r2SCAN molecular dynamics run on initially bare cubic TaN(100), then modified (added Cl: 1.3 per nm²), recoil ejection of Cl from the surface, 0.77 nm² slab at 0 K, outermost Cl with 1 bond to substrate Ta, launched at 4.672 eV along the outward normal, single run (remark: the fragment may still share charge with the slab where its flight was stopped) finished: magnetic moment within the Cl's atomic spheres (at 10.37 fs) = 0.00 μB, magnetic moment within the Cl's atomic spheres (at 22.63 fs) = 0.00 μB, magnetic moment within the Cl's atomic spheres (at 36.84 fs) = 0.00 μB, magnetic moment within the Cl's atomic spheres (at 50.3 fs) = 0.00 μB, magnetic moment within the Cl's atomic spheres (at 67.14 fs) = 0.00 μB
r2SCAN run on one carbon atom introduced into the amorphous Ti35Al15N50 structure, in one cell, at the highest saddle of the easiest endless path, with nearby atoms N 1.41, N 1.41, Ti 2.08, Ti 2.24, Ti 2.51 Å away (remark: a learned potential made the glass; no mode is imaginary here, as the unstable one also moves the host) finished: vibrational frequency of C in the fixed host (lowest of three modes) = 427 cm⁻¹, vibrational frequency of C in the fixed host (middle of three modes) = 792 cm⁻¹, vibrational frequency of C in the fixed host (highest of three modes) = 903 cm⁻¹
r2SCAN ΔSCF on r2SCAN+rVV10 geometries run on amorphous HfO2 with 6.7 OH per nm², N atom (in C12H33HfN4; bonded to 2 C and Hf; one of 3 alike) of reacted Hf(NEtMe)4 (turned into C12H33HfN4 (with H from the slab, on O)), coverage 0.42 per nm² (remark: not checked against measurements; one small patch, and a learned potential made the glass; other products may be lower) finished: core-level N 1s binding-energy shift (relative to N bonded to 2 C and Hf in gaseous Hf(NEtMe)4) = -1.20 eV, initial-state part of the N 1s shift (relative to N bonded to 2 C and Hf in gaseous Hf(NEtMe)4) = -0.51 eV, final-state (screening) part of the N 1s shift (relative to N bonded to 2 C and Hf in gaseous Hf(NEtMe)4) = -0.69 eV
r2SCAN run on fcc Cu Σ5(310)[001] symmetric tilt grain boundary with substitutional Al, 0 K tensile test normal to the grain boundary with no lateral cell relaxation, one Al atom for every 0.20 nm² of boundary, 40-site bicrystal model measuring 3.6 Å in its narrowest direction with a boundary every 12 Å, original gauge length for strain taken as the clean bicrystal's length (remark: not fully relaxed) finished: radius of the largest void, to the nearest nucleus (at 21% strain) = 2.6 Å, largest lateral slip between neighbouring atoms (at 21% strain) = 1.0 Å